CsSmMgTe3 (Cmcm); r2SCAN+rVV10; enthalpy of formation: -1.5 eV per atom
InSc3 (Pmmn); r²SCAN; enthalpy of formation: -0.3 eV per atom
PS2Sc4 (Cmcm); r²SCAN; enthalpy of formation: -1.7 eV per atom
Sc6SnAs2S3 (C2/m); r²SCAN; enthalpy of formation: -1.7 eV per atom
Ho11In6Ge4 (I4/mmm); r²SCAN; enthalpy of formation: -0.8 eV per atom
As3Mn3Sr (P63/m); r²SCAN; enthalpy of formation: -0.7 eV per atom
Ge2Rh5Si (Pbam); r²SCAN; enthalpy of formation: -0.6 eV per atom
FeLaNiP2 (I-4m2); r²SCAN; enthalpy of formation: -1.0 eV per atom
Sc4Pt2AuZn (R-3m); r²SCAN; enthalpy of formation: -1.0 eV per atom
Ga2NiS4 (C2); r²SCAN; enthalpy of formation: -0.7 eV per atom
BNi2Pt (Cmcm); r²SCAN; enthalpy of formation: -0.2 eV per atom
Mn2ZnAl (P4/mmm); r²SCAN; enthalpy of formation: -0.2 eV per atom
HfRu2Y (P4/mmm); r²SCAN; enthalpy of formation: -0.5 eV per atom
Cs2AgAlAs2 (Ibam); r2SCAN+rVV10; enthalpy of formation: -0.6 eV per atom
Au2Ca3La (Pmc21); r²SCAN; enthalpy of formation: -0.6 eV per atom
tachyhydrite (CaMg2Cl6·12H2O); r2SCAN+rVV10; enthalpy of formation: -1.4 eV per atom
La5Cu2Au5 (C2/m); r²SCAN; enthalpy of formation: -0.7 eV per atom
MnICl (P21/c); r2SCAN+U+rVV10; enthalpy of formation: -1.2 eV per atom
Ag8In2Ga (C2/m); r²SCAN; enthalpy of formation: 0.0 eV per atom
CaGeO6Pt (P-31c); r²SCAN; enthalpy of formation: -1.5 eV per atom
ScZrPd2 (Cmcm); r²SCAN; enthalpy of formation: -0.8 eV per atom
InPd4Sc2Zn (R-3m); r²SCAN; enthalpy of formation: -0.8 eV per atom
Li3Y2NpSe6 (C2/m); r²SCAN; enthalpy of formation: -1.9 eV per atom
Rb3CaCd2F9 (P-3m1); r²SCAN; enthalpy of formation: -3.0 eV per atom